First-principles data

1. cesium rhodium oxide (Cs4RhO4) in C2/m, (010) face, thickness t = 9.9 Å: r2SCAN largest local magnetic moment (spin contribution) 1.452 μ_B
2. titanium vanadium oxide (TiVO4) in Pmma, (001) face, thickness t = 9.4 Å: HSE06 largest local magnetic moment (spin contribution) 0.868 μ_B
3. Ba2CrF6 in Cmce: PBEsol (remark: doubtful: two programs disagree under PBEsol) largest local magnetic moment (spin contribution) 2.941 μ_B
4. Al2SiO5 in Pnnm, Sb substituting for Si, 1 in 4: HSE06 (remark: doubtful: differences from other cells or methods may come from unequal k-meshes, smearings or other settings) largest local magnetic moment (spin contribution) 0.164 μ_B
5. yttrium nickel fluoride (YNiF5) in C2/c: r2SCAN (remark: not the ground state) largest local magnetic moment (spin contribution) 1.766 μ_B
6. ruthenium indium iodide (RuInI6) in C2: rev-vdW-DF2 largest local magnetic moment (spin contribution) 0.632 μ_B
7. cubic SnNb3, Fe_Sn, 1 out of 8: PBEsol (remark: doubtful) largest local magnetic moment (spin contribution) 0.537 μ_B
8. ReOCl4 in I4: BEEF-vdW largest local magnetic moment (spin contribution) 0.693 μ_B
9. francium chromium selenide (FrCrSe2) in R3m: PBEsol+SOC largest local magnetic moment (spin contribution) 3.063 μ_B, largest single-atom μ_orb (magnitude) 0.002 μ_B
10. lithium copper oxide (Li2CuO2) in C2/m: MVS largest local magnetic moment (spin contribution) 0.557 μ_B [expt.: Li2CuO2 (Immm): ordered moment 0.92 μB (for Cu, very low temperature)]
11. manganese hafnium tungsten oxide (Mn2HfWO8) in Cmmm: PBEsol+SOC (remark: not the ground state) largest local magnetic moment (spin contribution) 3.610 μ_B, largest single-atom μ_orb (magnitude) 0.036 μ_B
12. ordered AlP0.5Sb0.5 in R3m, Al_Sb^{0} (site 1 of 2), 72 atoms/cell: ωB97X largest local magnetic moment (spin contribution) 0.218 μ_B
13. UZrS2Se2 in Pmn21: HSE06 largest local magnetic moment (spin contribution) 1.842 μ_B
14. Sc7BCl12 in R-3, Ti_Sc (next to 6 Cl), 1 out of 14: HSE06 largest local magnetic moment (spin contribution) 1.588 μ_B
15. ZnNdAsO in P4/nmm: HISS largest local magnetic moment (spin contribution) 2.875 μ_B
16. barium iridium oxide (Ba3IrO6) in C2/m: PBEsol+SOC largest local magnetic moment (spin contribution) 1.173 μ_B, largest single-atom μ_orb (magnitude) 0.110 μ_B